Simulation summary

With r2SCAN, we obtain for TiNiAuZn (F-43m) a states at the Fermi level of 0.75 per eV per atom.